Simulation summary

Crystal, Symmetry, System, Functional, Remark, Electrical resistivity at 300 K [μΩ-cm], experiment
B2 MgSc, "Pm-3m, no. 221", -, DFT (r2SCAN), -, 21.9, -
rock-salt ZrN, Fm-3m, "-2.25% biaxial strain in the (001) plane, other dimensions held", DFT (r2SCAN), -, 12.0, "unstrained ZrN (fcc, Fm-3m): resistivity = 21 μΩ cm"
Ni1 Zr2, "I4/mcm, no. 140", uniaxial strain ∥ [100]: -1.2%, DFT-PBEsol, -, 64.2, -
rock-salt scandium monophosphide, -, -, DFT-PBEsol, doubtful, 12.1, -
C1 Hf2 N2 Zr1, "P-3m1, no. 164", -, DFT-PBEsol, -, 13.2, -
ZrTa2C3, I4/mmm, -, DFT-PBEsol, -, 19.0, -
hexagonal close-packed zinc metal, -, at a pressure of 10 GPa, DFT-PBEsol, -, 5.2, "Zn (P63/mmc) at ambient pressure: resistivity = 5.92 μΩ cm (298 K, conductivity)"
Ti2RuAl, P4/mmm, -, DFT (r2SCAN), -, 50.4, -
OsO2, P42/mnm, -, DFT-PBEsol, -, 30.5, "resistivity = 60 μΩ cm (single crystal, 300 K, approximate value)"
C1 Ti1 W1, "I-4m2, no. 119", -, DFT-PBEsol, -, 45.1, -
Mo1 Ta1 W2, "P4/mmm, no. 123", -, DFT-PBEsol, -, 4.0, -
C1 N1 Nb1 W1, "P3m1, no. 156", -, DFT-PBEsol, doubtful, 22.9, -